Calculated properties

| formula | symmetry | theory | remark | result |
|---|---|---|---|---|
| triclinic Mn₄Al₁₁ (0 0 1) surface | - | r2SCAN | - | surface formation energy 1.36 J m⁻² |
| Cd₃Ga₂Se₆ | R3 | HSE06 | - | K_HSE06 34.7 GPa; G_HSE06 17 GPa; E (HSE06) 43 GPa |
| Ti₃NiO | Cmcm | r2SCAN | - | V/N 12.6 Å³ per atom |
| Cu₉S₅ | R3̄m | PBEsol | - | magnetization M 0.00 μB/atom |
| K2LiBO3 | C2 | r2SCAN | - | shear modulus G 20 GPa; Young's modulus 53 GPa |
| CsHgTe | Immm | r2SCAN+rVV10 | - | shear modulus G 10 GPa; Young's modulus 25 GPa |
| La₃Au₃Bi₄ | I4̄3d | r2SCAN | - | mass per unit volume 10.90 g/cc; energy above the convex hull of competing phases -71 meV atom⁻¹; E_coh per atom 4.05 eV per atom |
| barium zirconium borate (BaZr(BO₃)₂) | R3̄c | r2SCAN+rVV10 | - | mass per unit volume 4.43 g/cc; energy above the convex hull of competing phases -10 meV atom⁻¹; E_coh per atom 7.01 eV per atom |
| BaCrS₂ | P4/nmm | r2SCAN | the magnetic order is undecided | maximum local moment m_max 3.31 μ_B; magnetization 0.00 T; unsigned degree of spin polarisation at EF 0.00 %; min(E_non-FM) − EFM -4 meV per magnetic atom |
| Zn₂Fe₂OTe₃ | P4̄m2 | HSE06 | - | calculated minimum direct energy gap 1.61 eV; calculated band-gap energy (incl. SOC) 1.36 eV |
| Mg₈V₅O₁₆ | P1 | HSE06 | - | calculated minimum direct energy gap 1.47 eV |
| NaNi4H8 | I-4m2 | r2SCAN | - | V/N 8.2 Å³ per atom |